Calculated properties

Crystal & Space group & Theory & Result \\
\hline
Li3TcO4 & Pmmn & r²SCAN & max. atomic-sphere spin moment m_s 0.89 μB \\
Co1 Ni2 Sc6 & Immm & r²SCAN & max. atomic-sphere spin moment m_s 1.36 μB \\
Ca1 Co4 Ge4 Y1 & P4/mmm & r²SCAN & max. atomic-sphere spin moment m_s 0.86 μB; mean spin splitting ⟨ΔE_s⟩ of the filled bands (topmost 1 eV) 0.058 eV; splitting between spin-up and spin-down bands averaged over the bottom 1 eV of empty states 0.059 eV; largest transport spin polarization 11 % \\
S6 Sn1 U2 & C2/m & r2SCAN+rVV10 & max. atomic-sphere spin moment m_s 1.26 μB \\
Co1 F6 Li2 Na1 & P1 & r2SCAN+U & max. atomic-sphere spin moment m_s 3.13 μB \\
gadolinium orthoferrite (GdFeO3) & - & r2SCAN+U & max. atomic-sphere spin moment m_s 6.85 μB; mean spin splitting ⟨ΔE_s⟩ of the filled bands (topmost 1 eV) 0.014 eV; splitting between spin-up and spin-down bands averaged over the bottom 1 eV of empty states 0.006 eV; relative energy of the lowest-lying non-altermagnetic spin structure (lowest altermagnet taken as zero) 0.4 meV per magnetic atom \\
Rb3LiNp2S6 & C2/m & r2SCAN+rVV10 & max. atomic-sphere spin moment m_s 2.94 μB \\
Cr1 O6 Sb1 Ti1 & P42nm & r2SCAN+U & max. atomic-sphere spin moment m_s 2.43 μB; relative energy of the lowest-lying non-altermagnetic spin structure (lowest altermagnet taken as zero) -1.1 meV per magnetic atom \\
C1 Cr2 Sc1 Si2 Y1 & Cm & r²SCAN & max. atomic-sphere spin moment m_s 1.75 μB \\
C14H8Mn2MoN12 & P-1 & r2SCAN+rVV10 & max. atomic-sphere spin moment m_s 4.08 μB \\
Bi1 Cu1 Ir1 O5 & P-1 & r2SCAN+U & max. atomic-sphere spin moment m_s 0.63 μB; relative energy of the lowest-lying non-altermagnetic spin structure (lowest altermagnet taken as zero) -12 meV per magnetic atom \\
Cu5 Ni4 & I4/mmm & r²SCAN & max. atomic-sphere spin moment m_s 0.50 μB \\
Fe1 P1 Ru1 & Pnma & r²SCAN & max. atomic-sphere spin moment m_s 1.71 μB; relative energy of the lowest-lying non-altermagnetic spin structure (lowest altermagnet taken as zero) -11 meV per magnetic atom \\
As1 C1 Mn3 & Cmcm & r²SCAN & max. atomic-sphere spin moment m_s 2.90 μB; relative energy of the lowest-lying non-altermagnetic spin structure (lowest altermagnet taken as zero) -100 meV per magnetic atom \\
K1 O7 Si2 U1 & P4/mbm & r2SCAN+U & max. atomic-sphere spin moment m_s 0.89 μB; relative energy of the lowest-lying non-altermagnetic spin structure (lowest altermagnet taken as zero) -8.6 meV per magnetic atom \\
O6 Pb3 Tc1 & Cmc21 & r2SCAN+rVV10 & max. atomic-sphere spin moment m_s 0.40 μB; relative energy of the lowest-lying non-altermagnetic spin structure (lowest altermagnet taken as zero) -3.6 meV per magnetic atom \\